{"formula": "rock salt PbTe", "experimental value": "formation enthalpy = -0.379 eV/atom (B1, 298 K)", "xc": "optB88-vdW", "formation energy per atom [eV atom⁻¹]": -0.41}
{"formula": "InTe", "sg": "Fm-3m", "experimental value": "InTe (I4/mcm): formation enthalpy = -17.2 kcal/mol (298 K)", "xc": "MS2", "formation energy per atom [eV atom⁻¹]": -0.28}
{"formula": "wurtzite-derived Zn2PN3", "xc": "DFT (PBEsol)", "formation energy per atom [eV atom⁻¹]": -0.50}
{"formula": "tetragonal scheelite BiVO4", "sg": "I4_1/a, tetragonal", "xc": "r2SCANh", "formation energy per atom [eV atom⁻¹]": -2.10}
{"formula": "Fe2MnGa", "sg": "Fm-3m, cubic", "xc": "revPBE+D3", "formation energy per atom [eV atom⁻¹]": -0.15}
{"formula": "GdC2", "sg": "I4/mmm, tetragonal", "experimental value": "formation enthalpy = -25 kcal/mol (298 K)", "xc": "DFT-LDA", "formation energy per atom [eV atom⁻¹]": -0.18}
{"formula": "NaSmP2S6", "sg": "P2_1/c, monoclinic", "xc": "DFT (PBE)", "formation energy per atom [eV atom⁻¹]": -0.93}
{"formula": "alpha-WCl6", "experimental value": "formation enthalpy = -141.9 kcal/mol (298 K)", "xc": "vdW-DF-cx", "formation energy per atom [eV atom⁻¹]": -1.03}
{"formula": "Mn15Si26", "sg": "I-42d, tetragonal", "xc": "DFT (PBE)", "formation energy per atom [eV atom⁻¹]": -0.41}
{"formula": "Ce15B8N25", "sg": "R-3c", "xc": "RPBE", "formation energy per atom [eV atom⁻¹]": -1.24}
{"formula": "Cs2AgBiBr6 double perovskite", "xc": "vdW-DF3-opt2", "formation energy per atom [eV atom⁻¹]": -1.15}
{"formula": "K2ZnSn2Se6", "sg": "P4/ncc", "xc": "LAK", "formation energy per atom [eV atom⁻¹]": -0.84}